Relaxed structures from a DFT study of SiH2I2 adsorbed on Ru/Si-terminated CsCl-type RuSi(110) precovered with 7.2 Cl per nm²

They can include metastable forms and reference structures, such as a clean host or a free molecule. Learned potentials proposed many of the starting structures, and made any amorphous part.

A slab (Cl7H2I2Ru32Si33), relaxed in rev-vdW-DF2 with the first 32 atoms held:
76
Lattice="10.1525 0 0 -3.3842 9.5719 0 0 0 25" pbc="T T F"
Ru 0.846 1.196 6
Si 3.384 1.196 6
Ru 5.922 1.196 6
Si 8.46 1.196 6
Si 0 3.59 6
Ru 2.538 3.59 6
Si 5.076 3.59 6
Ru 7.614 3.59 6
Ru -0.846 5.982 6
Si 1.692 5.982 6
Ru 4.23 5.982 6
Si 6.768 5.982 6
Si -1.692 8.375 6
Ru 0.846 8.375 6
Si 3.384 8.375 6
Ru 5.922 8.375 6
Si 0 0 8.072
Ru 2.538 0 8.072
Si 5.076 0 8.072
Ru 7.614 0 8.072
Ru -0.846 2.393 8.072
Si 1.692 2.393 8.072
Ru 4.23 2.393 8.072
Si 6.768 2.393 8.072
Si -1.692 4.786 8.072
Ru 0.846 4.786 8.072
Si 3.384 4.786 8.072
Ru 5.922 4.786 8.072
Ru -2.538 7.179 8.072
Si 0 7.179 8.072
Ru 2.538 7.179 8.072
Si 5.076 7.179 8.072
Ru 5.875 8.374 10.04
Ru 0.85 1.225 10.082
Ru 5.964 1.196 10.099
Si -0.001 3.57 10.12
Ru 2.526 3.587 10.094
Ru 7.673 3.553 10.126
Ru -0.838 5.992 10.11
Ru 4.193 5.973 10.088
Ru 0.87 8.374 10.084
Si 8.473 1.125 10.233
Si 3.427 1.201 10.174
Si 5.114 3.601 10.181
Si 1.68 5.977 10.155
Si 6.74 6.046 10.172
Si -1.727 8.431 10.193
Si 3.376 8.356 10.235
Ru 2.593 0.054 12.124
Ru 4.271 2.484 12.122
Si 3.335 4.752 12.138
Ru 5.999 4.845 12.105
Si 8.404 4.804 12.107
Ru 7.561 7.325 12.09
Si 1.739 2.32 12.179
Ru 0.753 4.677 12.175
Ru 2.457 7.066 12.2
Si -0.039 7.117 12.297
Ru 4.166 9.533 12.263
Ru -0.791 2.236 12.377
Si 6.828 2.424 12.391
Si 1.689 9.5 12.373
Si 5.109 7.23 12.501
Si 0.138 0.002 12.994
H 8.942 1.946 13.928
H 0.648 4.942 13.898
Cl -1.221 6.905 14.211
Cl 5.643 2.683 14.296
Si 0.072 3.426 14.293
Cl 0.513 9.562 14.289
Cl 5.475 6.082 14.383
Cl 7.363 0.008 14.614
Cl 2.298 6.769 14.552
Cl -3.048 9.413 15.076
I 2.122 2.877 15.602
I 8.626 3.987 16.098

A slab (Cl7H2I2Ru32Si33), relaxed in rev-vdW-DF2 with the first 32 atoms held:
76
Lattice="10.1525 0 0 -3.3842 9.5719 0 0 0 25" pbc="T T F"
Ru 0.846 1.196 6
Si 3.384 1.196 6
Ru 5.922 1.196 6
Si 8.46 1.196 6
Si 0 3.59 6
Ru 2.538 3.59 6
Si 5.076 3.59 6
Ru 7.614 3.59 6
Ru -0.846 5.982 6
Si 1.692 5.982 6
Ru 4.23 5.982 6
Si 6.768 5.982 6
Si -1.692 8.375 6
Ru 0.846 8.375 6
Si 3.384 8.375 6
Ru 5.922 8.375 6
Si 0 0 8.072
Ru 2.538 0 8.072
Si 5.076 0 8.072
Ru 7.614 0 8.072
Ru -0.846 2.393 8.072
Si 1.692 2.393 8.072
Ru 4.23 2.393 8.072
Si 6.768 2.393 8.072
Si -1.692 4.786 8.072
Ru 0.846 4.786 8.072
Si 3.384 4.786 8.072
Ru 5.922 4.786 8.072
Ru -2.538 7.179 8.072
Si 0 7.179 8.072
Ru 2.538 7.179 8.072
Si 5.076 7.179 8.072
Ru 2.533 3.583 9.995
Ru 4.25 6.007 10.041
Ru 0.818 1.155 10.06
Ru 5.974 1.188 10.116
Ru 7.657 3.592 10.111
Ru -0.862 6.025 10.098
Si 1.719 5.956 10.143
Ru 0.828 8.424 10.111
Ru 5.919 8.372 10.136
Si 3.333 1.232 10.204
Si 8.488 1.194 10.22
Si 0.047 3.557 10.201
Si 5.043 3.609 10.15
Si 6.769 5.98 10.197
Si -1.701 8.403 10.221
Si 3.39 8.378 10.197
Ru 4.197 2.478 12.087
Ru 0.936 4.786 12.081
Ru 5.89 4.756 12.089
Ru 2.517 7.144 12.081
Si 0.043 0.068 12.218
Ru 2.52 0.099 12.186
Si 6.824 2.319 12.205
Ru -0.75 2.409 12.183
Si 5.028 7.115 12.161
Si -0.091 7.211 12.194
Ru 7.597 7.163 12.222
Si 5.082 0.013 12.262
Si -1.69 4.8 12.268
Ru 4.229 9.554 12.256
Si 3.411 4.827 12.675
Si 1.771 2.509 12.868
Cl 5.779 2.885 14.14
Cl 0.774 6.426 14.123
Cl 8.829 3.739 14.282
Cl 0.518 9.568 14.307
Cl 7.492 7.004 14.586
Cl 3.754 5.314 14.744
H 0.497 0.133 15.001
Cl 1.831 2.602 14.996
I 4.066 9.219 14.992
Si 9.64 0.367 16.05
H 9.411 1.773 16.465
I 6.617 8.565 18.024

A slab (Cl7H2I2Ru32Si33), relaxed in rev-vdW-DF2 with the first 32 atoms held:
76
Lattice="10.1525 0 0 -3.3842 9.5719 0 0 0 25" pbc="T T F"
Ru 0.846 1.196 6
Si 3.384 1.196 6
Ru 5.922 1.196 6
Si 8.46 1.196 6
Si 0 3.59 6
Ru 2.538 3.59 6
Si 5.076 3.59 6
Ru 7.614 3.59 6
Ru -0.846 5.982 6
Si 1.692 5.982 6
Ru 4.23 5.982 6
Si 6.768 5.982 6
Si -1.692 8.375 6
Ru 0.846 8.375 6
Si 3.384 8.375 6
Ru 5.922 8.375 6
Si 0 0 8.072
Ru 2.538 0 8.072
Si 5.076 0 8.072
Ru 7.614 0 8.072
Ru -0.846 2.393 8.072
Si 1.692 2.393 8.072
Ru 4.23 2.393 8.072
Si 6.768 2.393 8.072
Si -1.692 4.786 8.072
Ru 0.846 4.786 8.072
Si 3.384 4.786 8.072
Ru 5.922 4.786 8.072
Ru -2.538 7.179 8.072
Si 0 7.179 8.072
Ru 2.538 7.179 8.072
Si 5.076 7.179 8.072
Ru 0.846 1.161 10.036
Ru 2.561 3.606 10.038
Ru 5.914 1.228 10.09
Si 5.054 3.563 10.146
Ru 7.586 3.634 10.131
Ru -0.855 5.998 10.099
Ru 4.29 5.953 10.13
Ru 5.931 8.349 10.113
Ru 0.847 8.397 10.06
Si 3.317 1.152 10.192
Si 8.497 1.183 10.184
Si 0.06 3.573 10.181
Si 1.68 6.007 10.159
Si 6.777 5.986 10.175
Si -1.707 8.361 10.219
Si 3.391 8.424 10.183
Ru 7.611 0.087 12.147
Si 6.768 2.336 12.12
Ru -0.73 2.415 12.074
Ru 0.937 4.792 12.109
Si 3.329 4.766 12.105
Ru 2.524 7.283 12.059
Ru 4.086 2.359 12.189
Ru 7.567 7.082 12.238
Ru -0.886 9.531 12.188
Ru 5.844 4.653 12.321
Si 8.389 4.74 12.325
Si -0.016 7.1 12.332
Si 5.053 7.096 12.321
Si 0.036 0.034 12.422
Si 5.03 0.006 12.486
Si 1.63 2.287 12.876
H 3.986 2.32 13.9
H 6.123 4.906 13.98
Cl 8.784 3.677 14.232
Cl 3.82 7.206 14.227
Cl 9.048 0.162 14.321
Si 5.113 3.49 14.328
Cl 0.605 6.087 14.275
Cl 0.384 9.316 14.412
Cl 7.578 7.062 14.606
Cl 1.498 2.215 14.977
I 6.379 1.877 15.753
I 3.833 4.539 16.176

A slab (Cl7H2I2Ru32Si33), relaxed in rev-vdW-DF2 with the first 32 atoms held:
76
Lattice="10.1525 0 0 -3.3842 9.5719 0 0 0 25" pbc="T T F"
Ru 0.846 1.196 6
Si 3.384 1.196 6
Ru 5.922 1.196 6
Si 8.46 1.196 6
Si 0 3.59 6
Ru 2.538 3.59 6
Si 5.076 3.59 6
Ru 7.614 3.59 6
Ru -0.846 5.982 6
Si 1.692 5.982 6
Ru 4.23 5.982 6
Si 6.768 5.982 6
Si -1.692 8.375 6
Ru 0.846 8.375 6
Si 3.384 8.375 6
Ru 5.922 8.375 6
Si 0 0 8.072
Ru 2.538 0 8.072
Si 5.076 0 8.072
Ru 7.614 0 8.072
Ru -0.846 2.393 8.072
Si 1.692 2.393 8.072
Ru 4.23 2.393 8.072
Si 6.768 2.393 8.072
Si -1.692 4.786 8.072
Ru 0.846 4.786 8.072
Si 3.384 4.786 8.072
Ru 5.922 4.786 8.072
Ru -2.538 7.179 8.072
Si 0 7.179 8.072
Ru 2.538 7.179 8.072
Si 5.076 7.179 8.072
Ru 5.902 8.384 10.031
Ru 0.857 1.225 10.071
Ru 5.977 1.174 10.102
Ru 7.677 3.533 10.149
Si -0.002 3.576 10.138
Ru 2.501 3.608 10.092
Si 5.092 3.604 10.144
Ru -0.869 6.003 10.102
Ru 4.19 5.963 10.059
Ru 0.886 8.367 10.085
Si 8.498 1.119 10.231
Si 3.415 1.181 10.158
Si 1.687 6.003 10.168
Si 6.707 6.064 10.229
Si -1.742 8.405 10.21
Si 3.423 8.345 10.278
Ru 2.587 0.023 12.113
Si 1.749 2.325 12.14
Ru 4.25 2.448 12.055
Si 3.349 4.801 12.149
Ru 5.872 4.793 12.113
Si 8.371 4.868 12.094
Ru 0.739 4.77 12.171
Ru 2.489 7.11 12.237
Ru 7.542 7.305 12.164
Ru -0.739 2.294 12.347
Si 6.865 2.346 12.252
Si 1.719 9.547 12.322
Ru 4.227 9.552 12.289
Si -0.05 7.136 12.355
Si 0.099 0.032 13.006
Si 5.147 7.115 12.962
H 8.893 2.16 13.895
H 0.635 5.04 13.876
Cl 5.93 3.181 14.148
Cl 3.99 0.212 14.251
Si 0.154 3.476 14.261
Cl -1.217 7.034 14.278
Cl 7.335 0.229 14.635
Cl 2.18 6.93 14.578
Cl 5.368 6.681 15.002
Cl 0.391 0.054 15.086
I 2.308 3.049 15.48
I -1.325 4.029 16.163

A slab (Cl7H2I2Ru32Si33), relaxed in rev-vdW-DF2 with the first 32 atoms held:
76
Lattice="10.1525 0 0 -3.3842 9.5719 0 0 0 25" pbc="T T F"
Ru 0.846 1.196 6
Si 3.384 1.196 6
Ru 5.922 1.196 6
Si 8.46 1.196 6
Si 0 3.59 6
Ru 2.538 3.59 6
Si 5.076 3.59 6
Ru 7.614 3.59 6
Ru -0.846 5.982 6
Si 1.692 5.982 6
Ru 4.23 5.982 6
Si 6.768 5.982 6
Si -1.692 8.375 6
Ru 0.846 8.375 6
Si 3.384 8.375 6
Ru 5.922 8.375 6
Si 0 0 8.072
Ru 2.538 0 8.072
Si 5.076 0 8.072
Ru 7.614 0 8.072
Ru -0.846 2.393 8.072
Si 1.692 2.393 8.072
Ru 4.23 2.393 8.072
Si 6.768 2.393 8.072
Si -1.692 4.786 8.072
Ru 0.846 4.786 8.072
Si 3.384 4.786 8.072
Ru 5.922 4.786 8.072
Ru -2.538 7.179 8.072
Si 0 7.179 8.072
Ru 2.538 7.179 8.072
Si 5.076 7.179 8.072
Ru -0.853 5.96 10.036
Ru 0.863 8.396 10.023
Ru 0.8 1.175 10.144
Ru 5.972 1.23 10.082
Ru 7.687 3.548 10.107
Si 0.019 3.611 10.142
Ru 2.5 3.551 10.088
Ru 4.176 5.964 10.094
Si 6.761 5.996 10.144
Ru 5.875 8.361 10.09
Si 3.449 1.167 10.247
Si 8.46 1.167 10.168
Si 5.056 3.577 10.159
Si 1.681 6.065 10.197
Si -1.627 8.361 10.186
Si 3.345 8.41 10.264
Ru 5.895 4.773 12.039
Si 1.78 2.379 12.139
Si 8.431 4.826 12.105
Ru -2.502 7.139 12.074
Ru -0.788 9.487 12.15
Ru 4.213 2.499 12.174
Ru 0.8 4.865 12.16
Ru 2.481 7.232 12.205
Si 0.03 0.043 12.325
Ru 7.681 0.037 12.252
Si 6.823 2.359 12.252
Ru -0.782 2.453 12.304
Si 5.111 7.211 12.273
Si 3.336 4.861 12.356
Si 0.009 7.2 12.878
Si 1.589 9.519 12.937
H 9.338 1.955 13.911
H 0.772 4.904 13.9
Cl 5.687 3.162 14.169
Cl 6.259 6.809 14.217
Cl -2.218 9.548 14.245
Si 0.033 3.484 14.312
Cl 3.155 6.019 14.361
Cl 7.938 0.014 14.61
Cl 4.807 0.228 15.009
Cl -0.194 7.065 14.971
I 1.955 2.873 15.772
I 8.479 4.1 15.988

A slab (Cl7H2I2Ru32Si33), relaxed in rev-vdW-DF2 with the first 32 atoms held:
76
Lattice="10.1525 0 0 -3.3842 9.5719 0 0 0 25" pbc="T T F"
Ru 0.846 1.196 6
Si 3.384 1.196 6
Ru 5.922 1.196 6
Si 8.46 1.196 6
Si 0 3.59 6
Ru 2.538 3.59 6
Si 5.076 3.59 6
Ru 7.614 3.59 6
Ru -0.846 5.982 6
Si 1.692 5.982 6
Ru 4.23 5.982 6
Si 6.768 5.982 6
Si -1.692 8.375 6
Ru 0.846 8.375 6
Si 3.384 8.375 6
Ru 5.922 8.375 6
Si 0 0 8.072
Ru 2.538 0 8.072
Si 5.076 0 8.072
Ru 7.614 0 8.072
Ru -0.846 2.393 8.072
Si 1.692 2.393 8.072
Ru 4.23 2.393 8.072
Si 6.768 2.393 8.072
Si -1.692 4.786 8.072
Ru 0.846 4.786 8.072
Si 3.384 4.786 8.072
Ru 5.922 4.786 8.072
Ru -2.538 7.179 8.072
Si 0 7.179 8.072
Ru 2.538 7.179 8.072
Si 5.076 7.179 8.072
Ru 4.211 5.971 10.029
Ru 5.922 8.381 10.021
Ru 0.872 1.217 10.06
Ru 5.936 1.2 10.085
Ru 2.527 3.586 10.08
Ru 7.63 3.582 10.105
Ru -0.87 5.992 10.109
Si 1.713 5.974 10.148
Ru 0.844 8.384 10.11
Si 8.49 1.146 10.182
Si 3.389 1.194 10.174
Si 0.009 3.559 10.192
Si 5.05 3.622 10.17
Si 6.73 6.036 10.171
Si 3.425 8.35 10.249
Si -1.752 8.416 10.241
Ru 4.266 2.389 12.103
Ru 0.906 4.801 12.111
Ru 5.926 4.878 12.091
Ru 2.522 7.089 12.138
Ru 2.555 0.067 12.169
Ru 9.294 2.264 12.156
Si 1.597 2.38 12.172
Si 6.661 2.437 12.169
Si -1.575 4.683 12.177
Si -0.11 7.22 12.15
Ru 7.513 7.19 12.164
Ru 4.302 9.565 12.174
Si 1.747 9.544 12.343
Si 3.457 4.752 12.394
Si 4.969 7.239 12.85
Si -3.281 9.482 12.899
Cl 7.664 5.432 14.134
Cl 0.916 6.397 14.144
Cl 7.67 1.84 14.156
Cl 3.949 0.061 14.343
Cl 3.666 3.633 14.39
Cl 0.257 0.059 15.003
Cl 4.775 7.034 14.955
I 0.208 3.689 16.58
H 8.434 1.188 17.318
I 6.351 3.675 17.321
Si 8.511 2.599 17.777
H 8.785 2.698 19.233

A slab (Cl7H2I2Ru32Si33), relaxed in rev-vdW-DF2 with the first 32 atoms held:
76
Lattice="10.1525 0 0 -3.3842 9.5719 0 0 0 25" pbc="T T F"
Ru 0.846 1.196 6
Si 3.384 1.196 6
Ru 5.922 1.196 6
Si 8.46 1.196 6
Si 0 3.59 6
Ru 2.538 3.59 6
Si 5.076 3.59 6
Ru 7.614 3.59 6
Ru -0.846 5.982 6
Si 1.692 5.982 6
Ru 4.23 5.982 6
Si 6.768 5.982 6
Si -1.692 8.375 6
Ru 0.846 8.375 6
Si 3.384 8.375 6
Ru 5.922 8.375 6
Si 0 0 8.072
Ru 2.538 0 8.072
Si 5.076 0 8.072
Ru 7.614 0 8.072
Ru -0.846 2.393 8.072
Si 1.692 2.393 8.072
Ru 4.23 2.393 8.072
Si 6.768 2.393 8.072
Si -1.692 4.786 8.072
Ru 0.846 4.786 8.072
Si 3.384 4.786 8.072
Ru 5.922 4.786 8.072
Ru -2.538 7.179 8.072
Si 0 7.179 8.072
Ru 2.538 7.179 8.072
Si 5.076 7.179 8.072
Ru 0.848 1.155 10.049
Ru 2.557 3.591 10.044
Ru 5.936 1.205 10.096
Si 5.077 3.558 10.14
Ru 7.653 3.597 10.056
Ru -0.836 6.028 10.063
Ru 4.145 6.015 10.146
Si 6.776 5.977 10.136
Ru 5.911 8.352 10.1
Si 3.324 1.204 10.21
Si 8.493 1.213 10.173
Si 0.042 3.583 10.156
Si 1.684 5.997 10.168
Si -1.708 8.382 10.212
Ru 0.869 8.399 10.171
Si 3.381 8.401 10.22
Ru 5.937 4.752 12.026
Ru 7.657 0.098 12.132
Ru -0.721 2.422 12.093
Ru 4.173 2.409 12.14
Ru 0.85 4.824 12.071
Ru 7.607 7.074 12.145
Si 5.064 0.05 12.221
Si 3.359 4.674 12.205
Si -0.082 7.131 12.198
Si 5.05 7.199 12.157
Ru -0.913 9.57 12.245
Si 6.702 2.382 12.306
Si 8.425 4.735 12.297
Ru 2.527 7.223 12.292
Si 0.028 0.065 12.399
Si 1.708 2.364 12.788
H -0.551 9.469 14.099
Cl 2.976 5.598 14.232
Cl 6.171 6.551 14.178
Cl 5.456 2.54 14.333
Cl 8.737 3.716 14.297
Cl 2.127 8.713 14.287
Cl 8.88 0.127 14.376
Cl 1.668 2.596 14.913
Si -0.953 9.071 15.56
H -2.394 9.327 15.767
I -0.538 6.675 15.86
I 3.787 0.711 17.195

A slab (Cl7H2I2Ru32Si33), relaxed in rev-vdW-DF2 with the first 32 atoms held:
76
Lattice="10.1525 0 0 -3.3842 9.5719 0 0 0 25" pbc="T T F"
Ru 0.846 1.196 6
Si 3.384 1.196 6
Ru 5.922 1.196 6
Si 8.46 1.196 6
Si 0 3.59 6
Ru 2.538 3.59 6
Si 5.076 3.59 6
Ru 7.614 3.59 6
Ru -0.846 5.982 6
Si 1.692 5.982 6
Ru 4.23 5.982 6
Si 6.768 5.982 6
Si -1.692 8.375 6
Ru 0.846 8.375 6
Si 3.384 8.375 6
Ru 5.922 8.375 6
Si 0 0 8.072
Ru 2.538 0 8.072
Si 5.076 0 8.072
Ru 7.614 0 8.072
Ru -0.846 2.393 8.072
Si 1.692 2.393 8.072
Ru 4.23 2.393 8.072
Si 6.768 2.393 8.072
Si -1.692 4.786 8.072
Ru 0.846 4.786 8.072
Si 3.384 4.786 8.072
Ru 5.922 4.786 8.072
Ru -2.538 7.179 8.072
Si 0 7.179 8.072
Ru 2.538 7.179 8.072
Si 5.076 7.179 8.072
Ru 0.9 1.159 10.073
Ru 5.926 1.187 10.078
Ru 2.532 3.589 10.105
Ru 7.608 3.575 10.094
Ru -0.879 5.973 10.053
Ru 4.213 5.989 10.087
Ru 0.854 8.411 10.073
Ru 5.956 8.371 10.083
Si 3.391 1.194 10.199
Si 8.474 1.179 10.152
Si 0.016 3.591 10.156
Si 5.075 3.575 10.165
Si 1.637 6.037 10.235
Si 6.744 5.993 10.196
Si 3.39 8.367 10.197
Si -1.648 8.343 10.262
Ru -0.808 2.363 12.047
Ru 7.613 0.053 12.124
Si -1.662 4.844 12.113
Ru 0.782 4.803 12.136
Si 3.377 4.809 12.117
Ru 5.854 4.786 12.115
Ru 2.539 0.005 12.25
Ru 4.234 2.385 12.154
Ru 7.566 7.15 12.234
Ru 2.502 7.235 12.174
Si -3.36 9.551 12.241
Si 1.667 9.55 12.228
Si 1.696 2.405 12.336
Si 6.768 2.398 12.27
Si 5.016 7.114 12.47
Si 0.06 7.134 12.997
Cl 9.09 0.534 14.202
Cl 6.854 3.638 14.222
Cl 1.229 3.534 14.279
H 4.04 2.587 14.432
Cl 3.78 7.024 14.39
Cl 2.378 0.277 14.582
Cl 7.173 7.016 14.571
Cl 0.295 6.864 15.054
Si 4.385 2.498 15.93
I 5.843 0.539 16.171
H 5.099 3.73 16.347
I 2.464 2.377 17.451

A slab (Cl7Ru32Si32), relaxed in rev-vdW-DF2 with the first 32 atoms held:
71
Lattice="10.1525 0 0 -3.3842 9.5719 0 0 0 25" pbc="T T F"
Ru 0.846 1.196 6
Si 3.384 1.196 6
Ru 5.922 1.196 6
Si 8.46 1.196 6
Si 0 3.59 6
Ru 2.538 3.59 6
Si 5.076 3.59 6
Ru 7.614 3.59 6
Ru -0.846 5.982 6
Si 1.692 5.982 6
Ru 4.23 5.982 6
Si 6.768 5.982 6
Si -1.692 8.375 6
Ru 0.846 8.375 6
Si 3.384 8.375 6
Ru 5.922 8.375 6
Si 0 0 8.072
Ru 2.538 0 8.072
Si 5.076 0 8.072
Ru 7.614 0 8.072
Ru -0.846 2.393 8.072
Si 1.692 2.393 8.072
Ru 4.23 2.393 8.072
Si 6.768 2.393 8.072
Si -1.692 4.786 8.072
Ru 0.846 4.786 8.072
Si 3.384 4.786 8.072
Ru 5.922 4.786 8.072
Ru -2.538 7.179 8.072
Si 0 7.179 8.072
Ru 2.538 7.179 8.072
Si 5.076 7.179 8.072
Ru 2.534 3.581 9.991
Ru 4.25 6.019 10.04
Ru 0.815 1.158 10.06
Ru 5.941 1.221 10.081
Ru 7.657 3.605 10.109
Ru -0.856 6.026 10.102
Ru 5.955 8.348 10.111
Ru 0.845 8.416 10.113
Si 3.342 1.23 10.205
Si 8.477 1.183 10.182
Si 0.043 3.552 10.203
Si 5.036 3.611 10.158
Si 1.73 5.953 10.159
Si 6.764 5.979 10.202
Si -1.701 8.402 10.216
Si 3.392 8.38 10.177
Ru 4.186 2.474 12.092
Ru 0.939 4.764 12.082
Ru 5.877 4.763 12.096
Ru 2.534 7.122 12.114
Ru 4.221 9.562 12.126
Si 0.041 0.085 12.232
Ru 2.53 0.088 12.172
Si 6.801 2.308 12.206
Ru -0.781 2.401 12.177
Si 5.008 7.119 12.201
Si -0.102 7.212 12.169
Ru 7.599 7.174 12.224
Si 8.447 4.813 12.272
Si 1.727 9.558 12.322
Si 3.405 4.796 12.736
Si 1.726 2.456 12.881
Cl 0.844 6.479 14.077
Cl 5.811 2.818 14.156
Cl 3.952 0.009 14.292
Cl -1.324 3.791 14.256
Cl 7.524 7.183 14.581
Cl 3.687 5.154 14.818
Cl 1.656 2.384 14.985
